DFT results

electron-impact cracking of RuBr2(CO)2 gas to RuBr(CO)2⁺ + Br + 2e⁻ by B2GP-PLYP-D3(BJ)//ωB97X-D3(BJ) (remark: not checked against measurements) -> 0 K thermochemical limit for the reaction 11.21 eV
the gas-phase dissociative electron attachment e⁻ + AlMe2(SMe) → AlMe(SMe)⁻ + CH3 by r²SCAN-D4//ωB97X-D3(BJ) (remark: not checked against measurements) -> 0 K thermochemical limit for the reaction 1.99 eV
reaction WO2(g) + e⁻ → WO⁻(g) + O(g) by ωB97M-V//ωB97X-D3(BJ) (remark: not checked against measurements; spin-contaminated) -> 0 K thermochemical limit for the reaction 5.57 eV
gas-phase ion-pair formation e⁻ + As(OEt) → As⁻ + OEt⁺ (rearranged) + e⁻ by ωB97M-V//ωB97X-D3(BJ) (remark: not checked against measurements) -> 0 K thermochemical limit for the reaction 8.16 eV
gas-phase dissociative ionization e⁻ + nBuNH2 → CH3CH2CH2CH2NH + H⁺ + 2 e⁻, parent molecule: butylamine by B2GP-PLYP-D3(BJ)//ωB97X-D3(BJ) (remark: this method's mean absolute error is over its lab check's limit) -> 0 K thermochemical limit for the reaction 17.69 eV
the gas-phase dissociative ionization e⁻ + PBr2 → PBr + Br⁺ + 2 e⁻ by PBE0-D3(BJ)//ωB97X-D3(BJ) (remark: not checked against measurements) -> 0 K thermochemical limit for the reaction 14.50 eV
gas-phase electron-impact dissociative ionization GaF2I + e⁻ → I⁺ + GaF2 + 2e⁻ by PBE0-D3(BJ)//ωB97X-D3(BJ) (remark: not checked against measurements) -> 0 K thermochemical limit for the reaction 13.28 eV
gas-phase ion-pair formation e⁻ + SiI(NMe2)2 → SiI(NMe2)⁺ + NMe2⁻ + e⁻ by ωB97M-V//ωB97X-D3(BJ) (remark: not checked against measurements) -> 0 K thermochemical limit for the reaction 9.73 eV
gas-phase negative ion formation via e⁻ + GeCl2(PH3) → GeCl(PH3) + Cl⁻ by ωB97M-V//ωB97X-D3(BJ) (remark: not checked against measurements) -> 0 K thermochemical limit for the reaction 0.36 eV
reaction SiHCl(g) + e⁻ → SiCl⁻(g) + H(g) by CCSD(T)//ωB97X-D3(BJ) (remark: not checked against measurements) -> 0 K thermochemical limit for the reaction 1.88 eV
the gas-phase ion-pair formation e⁻ + FeBr(CO)2 → Fe(CO)2⁺ + Br⁻ + e⁻ by PBE0-D3(BJ)//ωB97X-D3(BJ) (remark: not checked against measurements; a ground state's spin is unsure) -> 0 K thermochemical limit for the reaction 6.84 eV
electron-impact cracking of HfF2Cl gas to HfF2⁺ + Cl + 2e⁻ by ωB97M-V//ωB97X-D3(BJ) (remark: not checked against measurements) -> 0 K thermochemical limit for the reaction 12.77 eV
the gas-phase dissociative electron attachment e⁻ + RuH(CO)3 → Ru(CO)3 + H⁻ by CCSD(T)//ωB97X-D3(BJ) (remark: not checked against measurements) -> 0 K thermochemical limit for the reaction 1.82 eV
electron-impact cracking of SF4Br gas to SF3Br⁺ + F + 2e⁻ by ωB97M-V//ωB97X-D3(BJ) (remark: not checked against measurements; a species has a lower, rearranged form; the neutral has a lower form) -> 0 K thermochemical limit for the reaction 11.06 eV
the gas-phase dissociative electron attachment e⁻ + PtS2 → PtS⁻ + S by r²SCAN-D4//ωB97X-D3(BJ) (remark: not checked against measurements) -> 0 K thermochemical limit for the reaction 1.74 eV
gas-phase dissociative ionization e⁻ + Ti(NMe2)(OH)3 → Ti(NMe2)(OH)2 + OH⁺ + 2 e⁻ by r²SCAN-D4//ωB97X-D3(BJ) (remark: not checked against measurements) -> 0 K thermochemical limit for the reaction 17.69 eV